crystal, symmetry, system, functional, remark, result
SrV2O6, C2/m, Cr on V's site, r2SCAN with HSE06 band edges, "The perfect crystal gains by a distortion that a defect or a carrier set off in another calculation, so it is probably unstable at 0 K, and these numbers are for the undistorted form", ε(0/1-) − Ev 2.79 eV; Ec − ε(0/1-) 1.21 eV
GaCoFe2, No. 216, "(110) surface, terminated by GaCoFe2 over GaCoFe2", r2SCAN, -, m_loc of the uppermost Fe sites 2.94 μ_B; m_loc of the uppermost Co sites 1.70 μ_B